Task: estimate the r²SCAN result for Ru3NbTi2 (P4/mmm, No. 123).
Answer: density of states within about 0.2 eV of the Fermi level 0.522 states/eV per atom

Task: estimate the GGA-PBEsol result for the (11-20) facet of CuSrSb (P6_3/mmc, No. 194) (d_slab = 4.5 Å).
Answer: ionization energy 3.9 eV

Task: estimate the GGA-PBEsol result for ilmenite TiNiO3.
Answer: calculated widest gap near the Fermi level 0.764 eV and calculated gap between filled and empty levels 0.764 eV

Task: estimate the BEEF-vdW result for neutral V_{Hf} (8-fold site) in Hf2STe3 (C2/m, No. 12) (36-atom host supercell, chemical potentials taken from the elemental phases) (remark: doubtful: it includes the strain energy of another functional's geometry).
Answer: formation energy 4.2 eV

Task: estimate the DFT-LDA result for Cl_{Se} (next to 3 Cd and 1 Hg) in Hg3Cd4S5Se2 (Cm, No. 8) (1-in-6 replacement) (remark: doubtful: it includes the strain energy of another functional's geometry).
Answer: substitution energy -0.3 eV

Task: estimate the r²SCAN result for Zn5ScMg4 (P4/mmm, No. 123) (remark: doubtful).
Answer: density of states within about 0.2 eV of the Fermi level 0.369 states/eV per atom

Q: What does MACE-MPA-0 (machine-learned potential) give for NbCrSr2O6 (Fm-3m, No. 225) (remark: not the ground state)?
A: The longitudinal speed of sound in a polycrystal is 7.228 km/s, the transverse speed of sound in a polycrystal is 4.072 km/s and the elastic Debye temperature is 575.0 K.

Task: estimate the rVV10 result for a 2D form of AuLaSTe (R-3m, No. 166) (1-layer-thick film).
Answer: calculated band gap 0.0 eV